* Nb4CN3 (#6): DFT (PBEsol) lowest Γ-point phonon frequency excluding acoustic modes (imaginary reported as negative) 129.2 1/cm, total EPC strength λ 0.820, electron mean free path at room temperature 2.643 nm
* In4Sb3P (#8): BEEF-vdW lowest Γ-point phonon frequency excluding acoustic modes (imaginary reported as negative) 25.50 1/cm
* HfNH (#216): SevenNet-0 (machine-learned potential) lowest Γ-point phonon frequency excluding acoustic modes (imaginary reported as negative) 273.6 1/cm
* HfMnCuRh (#216), on the lattice of HfMnIrRh: PET-OMat-S (machine-learned potential) lowest Γ-point phonon frequency excluding acoustic modes (imaginary reported as negative) 108.2 1/cm
* HfTi3Mo2Pt2 (#107), +2.4% biaxial strain in the (110) plane, other dimensions held: r2SCAN meta-GGA lowest Γ-point phonon frequency excluding acoustic modes (imaginary reported as negative) 58.82 1/cm
* Y2S2Se (#71): r2SCAN meta-GGA lowest Γ-point phonon frequency excluding acoustic modes (imaginary reported as negative) 65.13 1/cm, average lattice thermal conductivity at room temperature 8.391 W m⁻¹ K⁻¹, average lattice thermal conductivity of the isotopically pure crystal at room temperature 8.482 W m⁻¹ K⁻¹
* BaMgHg2Al2 (#164): r2SCAN meta-GGA lowest Γ-point phonon frequency excluding acoustic modes (imaginary reported as negative) 35.49 1/cm
* InNiVBr6 (P312): SevenNet-l3i5 (machine-learned potential) (remark: not the ground state; doubtful: it relaxed to a cell whose proportions differ from the given one's by over 8%) lowest Γ-point phonon frequency excluding acoustic modes (imaginary reported as negative) 43.80 1/cm
* Ba2SrCaSb2 (#115): HISS lowest Γ-point phonon frequency excluding acoustic modes (imaginary reported as negative) 38.18 1/cm
* Mg3RhGa2 (Immm), -1% uniaxial strain along [100]: MACE-MPA-0 (machine-learned potential) (remark: doubtful: it relaxed to a cell whose proportions differ from the given one's by over 8%) lowest Γ-point phonon frequency excluding acoustic modes (imaginary reported as negative) 68.43 1/cm
* AgCuZnPbSe4 (#82): DFT (PBEsol) lowest Γ-point phonon frequency excluding acoustic modes (imaginary reported as negative) 42.24 1/cm, average lattice thermal conductivity at room temperature 3.141 W m⁻¹ K⁻¹, κ_lat ⊥ c at room temperature 3.155 W m⁻¹ K⁻¹, κL,c(300 K) 3.111 W m⁻¹ K⁻¹, average lattice thermal conductivity of the isotopically pure crystal at room temperature 3.157 W m⁻¹ K⁻¹
* ZnS2 (Pa-3): DFT (PBEsol) lowest Γ-point phonon frequency excluding acoustic modes (imaginary reported as negative) 74.30 1/cm, average lattice thermal conductivity at room temperature 3.110 W m⁻¹ K⁻¹, average lattice thermal conductivity of the isotopically pure crystal at room temperature 3.130 W m⁻¹ K⁻¹
* SnCd4Se2Te3 (#160): r2SCAN meta-GGA lowest Γ-point phonon frequency excluding acoustic modes (imaginary reported as negative) 32.80 1/cm
* InAl3Ga3P4Sb3 (#8), +1.5% biaxial strain in the (001) plane: SevenNet-0+D3(BJ) (machine-learned potential) lowest Γ-point phonon frequency excluding acoustic modes (imaginary reported as negative) 38.05 1/cm
* WRu5Si4 (#123): PET-MAD-S 1.6 (machine-learned potential) lowest Γ-point phonon frequency excluding acoustic modes (imaginary reported as negative) 60.18 1/cm
* Y3HfN4 (#65): PET-OMat-S (machine-learned potential) lowest Γ-point phonon frequency excluding acoustic modes (imaginary reported as negative) 103.7 1/cm